Simulation summary

Zr6CSb (R-3) was studied in optB88-vdW, where its formation energy equals -0.43 eV/atom.